Computed values

the reaction Ni(dmap)2* → Ni(dmap)* + dmap* on Al/Ni-terminated NiAl(110) (dmap: 1-dimethylamino-2-propoxide) was studied in harmonic transition-state theory on RPBE//rev-vdW-DF2 (remark: the barrier may be far too high, as the path may not begin at the reactant's lowest pose; DFT didn't follow the whole path), where its log10 k_fwd (s⁻¹) at 200 °C equals 4.0, its log10 k_fwd (s⁻¹) at 300 °C equals 5.4, its log10 k_fwd (s⁻¹) at 400 °C equals 6.4, its 300 °C reverse rate constant per site at unit coverages, log10(k/s⁻¹) equals -4.0 and its log10 of the reactive sticking coefficient at 300 °C equals -10.2. The reaction O-H* + Ru(tmm)(CO)3 → O-Ru(CO)3(tmm·H)* (Ru(tmm)(CO)3 = tricarbonyl(trimethylenemethane)ruthenium) at a full inhibitor layer of (3-aminopropyl)triethoxysilane (bound by APTES + H* → SiC7H18NO2* + C2H6O; 1.4 per nm²), less one molecule per cell, on amorphous SiO2 with 4.1 OH per nm² (1.45 nm² cell, gas at 10 Pa) was studied in transition-state theory on ωB97M-V//r²SCAN+rVV10 (remark: not checked against measurements; from a constrained structure, not a true saddle; one patch of a glass that a learned potential made; the slab has a lower form; with estimated vibrations), where its Arrhenius activation energy of the reaction from the adsorbed state at 250 °C equals 1.46 eV, its log10 of the first-order rate constant for reaction of the adsorbed species, in s⁻¹, at 250 °C equals -2.2, its log10 of the back-reaction rate constant in s⁻¹ at 250 °C equals -2.9 and its lg(r_f / s⁻¹) per site, reverse reaction excluded, T = 250 °C equals -8.9. Within ωB97M-V//ωB97X-D3(BJ), the gas-phase protolysis IrCp(CO)2 + N2H4 → Ir(NH2NH)(CO)2 + CpH is found to have a κ_Eckart (highest TS, 100 °C) of 1.1, a κ_Eckart (highest TS, 200 °C) of 1, a κ_Eckart (highest TS, 300 °C) of 1 and a κ_Eckart (highest TS, 400 °C) of 1. the aqueous cleavage of the Si-F bond of Si(SiH3)3-F (a cluster model of silicon after a halogen's etch) by OH⁻ (4 further explicit waters, etchant at 1 mol/L, associative path) was studied in ωB97M-V/SMD//B3LYP-D4 (remark: this method missed its lab check; in ωB97M-V/SMD it lies below a neighboring minimum, so is no barrier from that side), where its relative Gibbs energy of TS1 (Si-O bond forming and H transfer, 25 °C, separated reactants taken as zero) equals 13.6 kJ mol⁻¹. a (001)-oriented ferroelectric PbTiO3 film (P4mm) sandwiched between short-circuited cobalt-terminated CoAl(001) electrodes (single-domain TiO2-terminated slab, 17 cation layers thick, CsCl-type CoAl constrained to the slab's in-plane lattice, abrupt contacts) was studied in PBEsol on r²SCAN+rVV10 geometries (remark: the same calculation in r2SCAN+rVV10 missed its lab check; carriers spilled into the film in r2SCAN+rVV10, so barriers and fields reflect a pinned band edge, not the interface; includes any change in the interface's bonding), where its Φ_n(P away from electrode) − Φ_n(P toward electrode) equals 1.00 eV. Within r2SCAN, Ga on Si's site next to interstitial H in 4H-SiC (P63mc) (4H polytype, charge 0, C1 symmetry, local vibrational mode: the 2nd highest of 3, a bend or wag of H across its bond to C) is found to have a KE(defect H)/KE(mode) of 0.89, a mode KE fraction on one C (1.10 Å from defect H) of 0.09 and an inclination to the c axis of the motion of the hydrogen atom in the defect of 49 deg. Within PBE0-D3(BJ)//ωB97X-D3(BJ), the dissociation of RuClBr2 into RuBr2 and Cl in the gas phase (remark: not checked against measurements) is found to have a bond dissociation energy at 0 K of 2.55 eV. Within r2SCAN, ZrO2 with the monoclinic P21/c structure, Sc acceptors on 6.25% of the cation sublattice, O-site vacancies (1.56%) providing charge compensation (coherent with the (111) plane of the polar phase at 0% biaxial strain, in its own most stable orientation, one SQS supercell (Zr30Sc2O63)) (remark: not checked against measurements; the monoclinic phase is strongly distorted) is found to have a mean static relative permittivity at constant strain of 27.6, a clamped static ε_⊥, with the long axis at approx. 55° and the twofold axis at approx. 55° to the film normal and the normal within its acute angle of 23.1, a mean electronic dielectric constant of 4.80, a lowest principal static dielectric constant at constant strain of 17.6, a second-largest principal static permittivity at constant strain of 25.4 and a largest eigenvalue of the static dielectric tensor at fixed strain of 39.8. Within r²SCAN-D4//ωB97X-D3(BJ), the gas-phase dissociative ionization e⁻ + MgCp(SH) → Mg(SH) + Cp⁺ + 2 e⁻ (remark: not checked against measurements) is found to have a thermochemical onset at 0 K of 11.63 eV. One CO molecule in amorphous SiOCN containing 11 atomic percent hydrogen (modeled as Si40O40N18C10H14) (at one cell's bottleneck, in a ring of 11 Si, 1 C, 3 N and 7 O atoms, centred 2.24 Å from the nearest atom of the undisturbed glass, closest contact C to H 2.34 Å, at the transition state) was studied in r²SCAN+rVV10 (remark: the glass is a bond-switching model; for the intact gas, which may also react with the glass), where its molecular Bader charge equals -0.02 e, its molecular bond distance d_mol equals 1.139 Å, its maximum atomic displacement of the glass equals 0.19 Å and its distortion energy of the glass matrix equals 0.06 eV. the reaction MoO2(NH)Cl* → MoO2(HCl)N* on Mo/N-terminated β-Mo2N(001) was studied in harmonic transition-state theory on r²SCAN+rVV10//rev-vdW-DF2 (remark: the same calculation in rev-vdW-DF2 missed its lab check on barriers; the program warned about an electronic state), where its log10 k_fwd (s⁻¹) at 200 °C equals -11.0, its log10 k_fwd (s⁻¹) at 300 °C equals -6.6 and its log10 k_fwd (s⁻¹) at 400 °C equals -3.5. Within LDA, perovskite LaScO3 ((001) film at -1% biaxial strain, space group P21/m) (remark: not checked against measurements) is found to have a calculated E_gap of 3.89 eV. A surface Ru atom (bonded to H, 6 Al and 4 Ru, and to Si of the adsorbate; 0.1 Å above the adsorbate-free surface's top heavy atom; one of 2 alike) beside reacted SiH3 (split into SiH (on Ru) and 2 × H (on Ru)) on pristine RuAl(110) (1.00 nm⁻² coverage) was studied in r²SCAN+rVV10 (remark: other products may be lower), where its d(Ru–H) equals 1.76 Å, its shortest Ru–Al bond length equals 2.58 Å, its max. Ru-Al bond distance equals 2.67 Å, its min. Ru-Ru bond distance equals 2.95 Å, its longest Ru–Ru bond length equals 3.04 Å and its d(Ru–Si_ads) equals 2.27 Å. The As-vacancy pair (As_{N}–V_{Ga}) in GaN (spin state with total moment 1 μB for defect charge -2 and 0 μB for defect charge -3) was studied in HISS (remark: such values missed their lab check), where its free-to-bound emission linewidth at 0 K (hole capture in charge state -3) equals 0.37 eV. Within RPBE on r²SCAN geometries, Ru-for-Pd substitution in amorphous Pd80Si20 (mean across local environments, one per site) (remark: the same calculation in r2SCAN missed its lab check; a learned potential made the glass; the electronic state varies in some hops; other atoms move most in some hops; some hops don't start from their lowest state; some hops differ from the host atom's; only 2 sites gave a value; sites were chosen for an easy hop of the host's atom) is found to have a difference in vacancy-mediated diffusion activation energy from Pd self-diffusion, taken as barrier difference less vacancy binding energy of 0.07 eV. The reaction SiH2CH3* + H* → SiH2* + CH4(g) (elimination from an adsorbed fragment; the group's CH3 leaves with the other site's H) at neighbouring atoms of two dimers in one row (Ge-SiH2CH3 and Ge-H) on otherwise hydrogen-covered silicon (001)-(2×1) surface (cell cross-section 2.36 nm² parallel to the surface) was studied in r²SCAN+rVV10 (remark: the path's product lies well above the lowest), where its change in the reaction energy on including ZPE, with the products fully separated equals 0.00 eV. Within PBEsol ΔSCF on r²SCAN geometries, a Ti atom (bonded to 1 C at 1.99 Å and 5 N at 2.09 to 2.32 Å; bonded to the added C; 2.0 Å into the electrode from the electrode's outer plane) at interstitial C (in the electrode's outer plane) in a stack of TiN(001)–amorphous HfO2–TiN(001) junction with O added at an areal density of 5.2 nm⁻² (remark: atoms' shifts narrowly missed their lab check; one small model of the interface; the stack has a lower, rebuilt form; includes a wider rearrangement of the stack; atoms move off their sites) is found to have a Ti 2p3/2 BE (vs. E_F, calibrated to one measured line) of 455.43 eV, a Ti 2p core-level shift (CLS) referenced to the mean binding energy within the electrode in the absence of the defect of -0.08 eV, an initial-state contribution to the Ti 2p core-level shift relative to the mean line position inside the electrode without the defect of -0.27 eV and a ΔE_B(Ti 2p), final-state component, with zero at the mean line inside the electrode of the defect-free stack of 0.19 eV. Within scalar-relativistic LDA, an isolated pair of neutral Si and Ta atoms (lowest electronic state found, relative to the separate atoms) (remark: not checked against measurements; lacks spin-orbit coupling, which matters here) is found to have an interatomic potential at 0.9 Å of 180.8 eV, an interatomic potential at 1 Å of 114.2 eV, an interatomic potential at 1.1 Å of 71.38 eV, an interatomic potential at 1.2 Å of 44.62 eV, an interatomic potential at 1.3 Å of 27.88 eV and an interatomic potential at 1.4 Å of 17.13 eV. A Zn atom (neighbours O at 1.95, 1.97, 1.98 and 2.10 Å; nearest metal Zn at 2.69 Å; 5.27 Å from the defect) at an O vacancy (charge +1; the missing O was bonded to 4 Zn; nearest metals Zn at 1.8 Å, Zn at 1.9 Å, Zn at 2.4 Å, Zn at 3.0 Å and Zn at 3.1 Å) in amorphous Ga-Zn-O with Ga:Zn = 1:5 was studied in LAK on r²SCAN geometries (remark: a learned potential made the glass; this form is never the stable one in HSE06), where its s-like net spin within the atom's PAW radius equals 0.002 electrons, its spin-up minus spin-down p occupancy of the atom's PAW sphere equals 0.002 electrons and its local d spin magnetization in the PAW sphere equals 0.001 electrons. Within transition-state theory on RPBE//r²SCAN+rVV10, the reaction Cl* + H* → HCl(g) (recombinative desorption) at a threefold atom at the trench's edge and the dimer atom that it bears (Ga-Cl and As-H) on otherwise clean (001) surface of GaAs in the β2(2×4) structure (cell cross-section 2.55 nm² parallel to the surface) (remark: r2SCAN+rVV10 missed its lab check on barriers; the products lie above the transition state) is found to have a lg(k/s⁻¹) at 400 °C of 5.3, a lg(k/s⁻¹) at 550 °C of 6.7 and a lg(k/s⁻¹) at 700 °C of 7.7. Within RPBE + defect scattering theory, interstitial Mo in Al8Mo3 (C2/m) (having pushed one Al off its site, cell with β = 101°) (remark: not checked against measurements; only the initial slope, as a whole at.% may add far less; may not be converged with the cell's size; less reliable, as a host atom has left its site) is found to have a Tr(Δρ_0)/(3c) (c → 0) of 11400 μΩ cm per at.%. the dissociation of OsF5 into OsF4 and F in the gas phase was studied in B2GP-PLYP-D3(BJ)//ωB97X-D3(BJ) (remark: not checked against measurements; a ground state's spin is unsure), where its bond dissociation energy at 0 K equals 3.14 eV. Within r²SCAN ΔSCF, an O atom (neighbours Ga at 1.84 Å (which has 4 O), Ga at 1.87 Å (4 O), Ga at 2.01 Å (5 O)) in Ga2O3 in the amorphous phase (quenched structure 4, no defects) (remark: not checked against measurements; a learned potential made the glass) is found to have a ΔBE(O 1s) relative to the O mean in the defect-free film of 0.15 eV. Within ωB97M-V//ωB97X-D3(BJ), loss of S⁻ from gaseous IrS3⁻ to give IrS2 (remark: not checked against measurements; spin-contaminated) is found to have a ΔE_diss(0 K) of 4.82 eV.